Calculated properties

- rhombohedral Be₃Cd₂Zn₂S₇ (R3m): MACE-MPA-0+D3(BJ) (machine-learned potential) bulk modulus B 78 GPa
- orthorhombic Fe₂GaN₃ (Imm2), (100) plane strained biaxially by +2.4%, remaining dimensions unchanged: DFT (PBE) average nearest-neighbor distance 1.881 angstrom, shortest N–neighbor distance in the first coordination shell 1.856 angstrom, maximum distance from N to its first-shell neighbors 2.049 angstrom